Calculated properties

clean Si(001)-2×1, strained by −1.5% in its plane, neutral C atom on Si's site, 2.29 nm² cell | r2SCAN+rVV10 | mean length of the C atom's bonds to the host (in the sixth atomic layer): 1.99 Å | mean length of the C atom's bonds to the host (in the ninth atomic layer): 2.00 Å
c(4×4)α reconstruction of clean GaAs(001), neutral C atom on As's site, 1.28 nm² cell | r2SCAN+rVV10 | average C–host bond length for C in the sixth atomic layer: 2.03 angstrom | mean length of the C atom's bonds to the host (in the eighth atomic layer): 2.03 Å